Computed values

Calculations on KOs$_{2}$O$_{6}$ [P6$_{3}$/mmc, hexagonal] with DFT (PBE) yield a formation energy from the elements of -1.15 eV/atom. Calculations on Tl$_{2}$YCuTe$_{3}$ [P6$_{3}$/mmc, hexagonal] with r2SCAN+rVV10 yield a formation energy from the elements of -0.78 eV/atom. Calculations on Li$_{5}$CoCl$_{8}$ [Immm, orthorhombic] with r2SCAN+U yield a formation energy from the elements of -1.66 eV/atom. With DFT (r2SCAN), we obtain for Na$_{2}$AgCd$_{2}$O$_{2}$F$_{3}$ [I4mm, tetragonal] a formation energy from the elements of -1.88 eV/atom. Calculations on YScSeS [P63mc] with DFT (PBE) yield a formation energy from the elements of -1.86 eV/atom. With DFT (PBE), we obtain for cesium tetraiodocadmate [P2$_{1}$/m, monoclinic] a formation energy from the elements of -1.20 eV/atom. Calculations on aluminum antimonate [P2/c, monoclinic] with DFT (PBE) yield a formation energy from the elements of -2.02 eV/atom. Calculations on K$_{2}$AgAsSe$_{4}$ [I$\bar{4}$2m, tetragonal] with r2SCAN+rVV10 yield a formation energy from the elements of -0.68 eV/atom. With DFT (r2SCAN), we obtain for Hf$_{2}$InN [P6$_{3}$/mmc, hexagonal] a formation energy from the elements of -1.14 eV/atom. With DFT (r2SCAN), we obtain for NbCo$_{4}$Be$_{2}$Si$_{2}$ [P4/mmm, tetragonal] a formation energy from the elements of -0.33 eV/atom. With r2SCAN+U+rVV10, we obtain for CoVI5 [P-1] a formation energy from the elements of -0.44 eV/atom. With r2SCANh, we obtain for Sr$_{2}$InTaO$_{6}$ [I4/m, tetragonal] a formation energy from the elements of -2.98 eV/atom. Calculations on SrPtGe [Pnma, orthorhombic] with DFT (PBE) yield a formation energy from the elements of -0.79 eV/atom. With r2SCAN+rVV10, we obtain for Mn(OH)2 [P212121] a formation energy from the elements of -1.38 eV/atom. In experiments on Mn(OH)2 (P-3m1), the formation enthalpy is -695 kJ/mol, or -1.44 eV/atom (298 K). Calculations on MnTcO$_{3}$ [P$\bar{1}$, triclinic] with r2SCAN+U+rVV10 yield a formation energy from the elements of -1.84 eV/atom. With DFT (r2SCAN), we obtain for calcium titanate [R$\bar{3}$, rhombohedral] a formation energy from the elements of -3.40 eV/atom. Experiment gives CaTiO3 (perovskite, orthorhombic, Pnma) a formation enthalpy of -3.4423 eV/atom (298 K).